We ran DFT-r2SCAN on an O vacancy holding two H (charge +2) in non-crystalline In–Ga–Zn oxide with [In]:[Ga]:[Zn] = 10:1:1 (remark: not checked against measurements; a learned potential made the glass; with the core hole its sign may differ; some sites include a lasting rearrangement of the glass) and found that its scatter (1σ) of the initial-state O 1s binding-energy shift among 7 sites, each averaged over the non-hydroxyl O within 4 Å of the defect, relative to the same atoms without it is 0.06 eV.
We ran DFT-r2SCAN on an O vacancy (charge +2) in InGaZnO4 quenched into the amorphous state at 3 K ps⁻¹ (remark: not checked against measurements; a learned potential made the glass; with the core hole its sign may differ; some sites aren't minima in HSE06; some sites include a lasting rearrangement of the glass) and found that its site-to-site 1σ variation in the initial-state O 1s CLS for 38 sites, each an average over O within 4 Å of the defect, relative to the same atoms without the defect is 0.14 eV.